Simulation summary

RPBE//rev-vdW-DF2 run on H transfer to the surface (Si3H8* → SiH3SiHSiH3* + H*) on the Si-terminated (112) slab of tetragonal MoSi2 with a preadsorbed I layer of 5.6 atoms nm⁻², periodic surface cell of 1.24 square nanometres (remark: the surface itself rearranges; the layer rearranges into a higher form than its reference, and a lower one may exist; the barrier may be far too high, as the path may not begin at the reactant's lowest pose; the search may have missed a lower arrangement of the layer) finished: transition-state energy relative to the separately adsorbed products = 1.29 eV
rev-vdW-DF2 run on (0001)-oriented α-Al2O3 with a hydroxylated surface (15.3 bridging OH sites/nm²), band of the O-H stretch of OH bonded to two Al (one mode per cell) at the reacting site before the step O-SiMe3* + Al2Me6 → O-Al2Me5* + SiMe4 (earlier: SiMe3(NMe2) binds at O-H and loses NMe2 as HNMe2), slab model with a cell area of 1.4 nm² finished: avg. bond length (stretching bonds) = 0.968 Å
rev-vdW-DF2 run on CH2 adsorbed on the Rh(111) surface precovered with 6.0 × 10^14 Cl atoms/cm², periodic surface cell of 1.01 square nanometres finished: shortest C-Rh distance (adsorbate C, surface Rh) = 1.99 Å, d(C–H) in the adsorbate = 1.10 Å
ωB97M-V/SMD//B3LYP-D4 with no outer waters run on aqueous conversion of [Hf(C6H6NO6)(OH)(H2O)3] (dodecahedral, singlet, ligand bound by 1 amine N and 3 carboxyl O) to [Hf(C6H6NO6)(OH)(H2O)] (octahedral, singlet, ligand bound by 1 amine N and 3 carboxyl O), balanced by liquid water; ligand, in any protonation state: nitrilotriacetate (remark: not checked against measurements) finished: ΔG° at 25 °C = 20.7 kJ mol⁻¹
TASK run on tungsten vacancy near the interface of amorphous HfO2 on monolayer WS2, 3.1 Å inside the 1L-WS2 from interface 2, site with 6 bonds to S (remark: one site in one model; one charge is only metastable; the carrier is trapped on other atoms nearby; the same calculation in HSE06 missed its lab check) finished: trap energy above the valence band of 1L WS2, -2/-3 transition = 1.89 eV
rev-vdW-DF2 run on amorphous SiO2 with 4.1 OH per nm², band of the Si-O stretch of OH bonded to Si (mixed with the bend of OH bonded to Si; motion of the slab's own bonds; the higher in wavenumber of 2 such; one mode per cell) at the reacting site before the step O-H* + SiMe3(NEt2) → O-SiMe2(NEt2)* + CH4, 1.5 nm² cell (remark: such values missed their lab check in r2SCAN+rVV10; one small patch, and a learned potential made the glass) finished: harmonic wavenumber = 1039 cm-1
harmonic transition-state theory on optB88-vdW//rev-vdW-DF2 run on IrF6* → IrF5* + F* step on IrSi(011) with Si termination, axes b < a < c, and 7.6 Cl per nm² preadsorbed, periodic surface cell of 1.57 square nanometres (remark: the same calculation in rev-vdW-DF2 missed its lab check on clean surfaces' barriers; the barrier may be too high, as the path starts above the reactants' lowest state; the layer rearranges into a higher form than its reference, and a lower one may exist; any barrier to entering the layer is left out; the saddle is mainly another motion than the bond's breaking; may be too fast, as any rise to the separated fragments isn't counted) finished: common logarithm of the reaction probability per surface collision from the gas phase at 300 °C, layer blocking not included = 0.0
CCSD(T)//ωB97X-D3(BJ) run on electron-impact ionization of the gaseous tetrahydrofuran adduct of AlCl3 yielding the THF cation, neutral AlCl3 and 2 electrons, thf: tetrahydrofuran (remark: not checked against measurements) finished: E_th (thermochemical, 0 K) = 11.03 eV
DFT-r2SCAN run on a-In-Ga-O (cation ratio In:Ga = 2:1), O atom (bonded to 1 In and 2 Ga; to 2 In and 2 Ga without the defect; 2.61 Å from the defect) at interstitial H (charge -1; as a hydroxyl; nearest metals In at 2.6 Å, In at 2.6 Å, In at 2.6 Å, Ga at 2.8 Å and In at 2.9 Å) (remark: such values missed their lab check; a learned potential made the glass; it may ionize in a larger cell; metals trap two of the electrons, and in HSE06 such forms are almost never as stable as charge +1) finished: C_Q(¹⁷O) = 5.15 MHz, EFG asymmetry parameter η = 0.24
DFT-r2SCAN run on amorphous In-Zn oxide (In:Zn = 1:1), O atom (bonded to 2 In and 2 Zn; 2.78 Å from the defect) at interstitial H (charge -1; as H on metal; nearest metals Zn at 1.6 Å, In at 1.9 Å, Zn at 2.2 Å, In at 3.2 Å and In at 3.2 Å) (remark: such values missed their lab check; a learned potential made the glass; usually not the lowest form at this charge; the sign means little, as η is near 1) finished: C_Q(¹⁷O) = 1.35 MHz, EFG asymmetry parameter η = 0.95
ωB97X-D3(BJ) run on gas-phase insertion pathway from NbF5 + SiHCl to Nb(SiHClF)F4 finished: Δ_rS(298 K, 1 bar) = -149.6 J/(mol K), ZPE correction to ΔH_rxn = 10.7 kJ mol⁻¹
r²SCAN+rVV10 run on O monovacancy near the interface of SnO(001) capped with amorphous Al2O3, located in SnO, interface 1 at a distance of 2.7 Å (remark: one site in one model; one charge is only metastable; includes a wider rearrangement of the stack; a lower state of another sort isn't counted; the same calculation in HSE06 missed its lab check) finished: ε(+2/+1) − E_VBM, SnO = 0.82 eV, ε(+2/0) − E_VBM, SnO = 0.73 eV
r²SCAN+rVV10 run on clean (111) surface of platinum, surface Pt atom (bonded to 9 Pt, and to Mo of the adsorbate; 0.1 Å above the adsorbate-free surface's top heavy atom) beside intact adsorbed MoO2Cl2, θ = 0.94 nm⁻² (remark: partly dissociated, with a bond stretched by over 18%) finished: shortest Pt–Pt bond length = 2.72 Å, max. Pt-Pt bond distance = 2.93 Å, substrate–adsorbate bond distance d(Pt–Mo) = 2.48 Å
r²SCAN+rVV10 run on BPSG oxide with atomic ratios B/Si = 3/14 and P/Si = 2/14 (simulation cell Si28B6P4O75), reaction P-O + CH3OH → P-OCH3 + H-O of one molecule with one P-O bond, at one 1.57 Å bond picked for a low product, with the attacked P bonded to 4 O, and the leaving O to 1 P and 1 Si at an angle of 151° to the bond, with the molecule beside it, before it reacts (remark: the glass is a bond-switching model) finished: QTAIM charge of the attacked P center = 3.79 e, Bader charge on the leaving O atom = -1.60 e, q_Bader(O of the molecule) = -1.21 e, Bader charge q(H) of the transferred atom = 0.66 e
RPBE//rev-vdW-DF2 run on reaction Al(C2H5)2(hfac)* → Al(C2H5)2* + hfac* on Al/Cu-terminated θ-CuAl2(101), hfac: hexafluoroacetylacetonate (remark: this method puts whole depositions too far uphill; the surface itself rearranges) finished: reaction energy with each species adsorbed separately = 0.71 eV
HISS run on gallium(III) nitride, hydrogen-oxygen pair (H_{i}–O_{N}), overall spin moment 0 μB when the defect charge is +2, 1 μB when it is +1, metastable arrangement when it is +2 (remark: one charge is never the lowest (negative U); the pair isn't bound at some charges; from an extrapolated curve; such barriers missed their lab check, and real ones can be far lower) finished: E_b,n (classical, CC diagram, q = +2 before capture) = 0.07 eV, non-radiative electron-capture barrier by Marcus theory, starting from charge state +2 = 0.07 eV, Marcus hole-capture barrier, q = +1 = 0.88 eV
DFT-r2SCAN run on a-InGaZnO (In:Ga:Zn = 1:1:2), O atom (neighbours Zn at 1.92 Å (which has 4 O), In at 2.16 Å (5 O), Zn at 2.29 Å (5 O), In at 2.30 Å (6 O); 3.09 Å from the defect) at an O vacancy holding one H (charge +1; as H on metal; the missing O was bonded to 1 In, 1 Ga and 2 Zn; nearest metals Ga at 1.8 Å, Zn at 2.2 Å, In at 2.5 Å, Zn at 2.9 Å and Ga at 3.2 Å) (remark: not checked against measurements; a learned potential made the glass; without the cell's charged background, about 0.2 eV higher per unit of positive charge; with the core hole its sign may differ) finished: O 1s binding energy shift without final-state effects, relative to the O average in the defect-free film = -0.29 eV, defect-induced initial-state shift in the O 1s binding energy of the same atom = 0.65 eV
r²SCAN ΔSCF run on a-In-Zn-O (cation ratio In:Zn = 2:1), O atom (neighbours Zn at 2.18 Å (which has 4 O), In at 2.21 Å (6 O), In at 2.23 Å (5 O), In at 2.28 Å (6 O)), sample 5, generated by quenching, no defect introduced (remark: not checked against measurements; a learned potential made the glass) finished: O 1s core-level binding energy shift relative to the O average in the defect-free film = -0.15 eV
r²SCAN with a full core hole run on a-In-Zn-O (cation ratio In:Zn = 1:5), O atom (neighbours Zn at 1.94 Å (which has 4 O), Zn at 2.02 Å (4 O), In at 2.11 Å (5 O), In at 2.31 Å (5 O); 2.4 Å from the defect) at an O vacancy (charge +2; the missing O was bonded to 2 In and 2 Zn; nearest metals Zn at 2.3 Å, Zn at 2.4 Å, In at 2.4 Å, In at 2.7 Å and Zn at 2.9 Å), broadened by 1 eV, energy scale aligned to the experimental peak of ZnO (remark: such values missed their lab check; a learned potential made the glass) finished: O K-edge XANES onset energy at σ = 0.25 Mb = 531.88 eV, center of gravity of the O K-edge absorption from 528 to 548 eV = 538.40 eV, position of the 1st of 3 absorption peaks at the O K edge = 533.7 eV, O K-edge absorption peak energy (2nd of 3 peaks) = 538.9 eV, position of the 3rd of 3 oxygen K-edge X-ray absorption peaks = 542.5 eV
DFT-r2SCAN run on a-InGaZnO4, O atom (bonded to 3 In; 2.90 Å from the defect) at an O vacancy holding one H (charge -1; as H on metal; the missing O was bonded to 3 In and 1 Zn; nearest metals In at 1.7 Å, Zn at 1.7 Å, In at 2.1 Å, In at 2.5 Å and Ga at 3.6 Å) (remark: not checked against measurements; a learned potential made the glass; it may ionize in a larger cell; metals trap two of the electrons, and in HSE06 such forms are almost never as stable as charge +1; without the cell's charged background, about 0.2 eV higher per unit of positive charge; with the core hole its sign may differ) finished: O 1s binding energy shift without final-state effects, relative to the O average in the defect-free film = -0.67 eV, defect-induced initial-state shift in the O 1s binding energy of the same atom = 0.05 eV
RPBE//rev-vdW-DF2 run on reaction 5 AlH3(N(CH3)3)(g) + ZrI4(g) → ZrAl3(s) + 2 AlHI2(g) + 5 N(CH3)3(g) + 13/2 H2(g) (remark: this method missed its lab check, putting depositions too far uphill) finished: electronic reaction energy ΔE_r = -0.77 eV, free energy of reaction, ΔG_r, at 200 °C and a partial pressure of 1 bar for each gas = -5.53 eV, free energy of reaction, ΔG_r, at 300 °C and a partial pressure of 1 bar for each gas = -6.44 eV, free energy of reaction, ΔG_r, at 400 °C and a partial pressure of 1 bar for each gas = -7.36 eV
LAK on r²SCAN geometries run on amorphous Ga-Zn oxide (Ga:Zn = 1:2), O atom (bonded to 2 Ga and 1 Zn at 1.83 to 2.00 Å) (the higher in coupling of 2 such), defect-free, quenched sample 4 (remark: such values missed their lab check; a learned potential made the glass) finished: C_Q(¹⁷O) = 4.99 MHz
DFT-HSE06 run on aluminum nitride, platinum substitutional on aluminum, charge -1, spin 1, about Cs symmetry, nucleus: N with 3 Al at 1.84 to 1.85 Å and 1 Pt at 2.17 Å, 2.17 Å from the atom with the most spin finished: local p-channel spin population (PAW-sphere projection) = 0.113 electrons
DD-RSH-CAM run on ordered Ga0.5Al0.5Sb [P-4m2], platinum substitutional on gallium, ordered alloy (remark: a lower state may be missing) finished: E_ZPL (electron capture, initial charge 0) = 0.67 eV, d_FC (electron capture, initial charge state 0) = 0.12 eV, average phonon energy ⟨ħω⟩ for electron trapping at a defect of charge 0 = 20 meV, lower-bound Huang-Rhys factor for capture of an electron by the defect with charge 0 = 5.9, classical barrier for nonradiative electron capture in the 0 charge state = 0.67 eV, emission peak energy for radiative electron capture in charge state 0 = 0.56 eV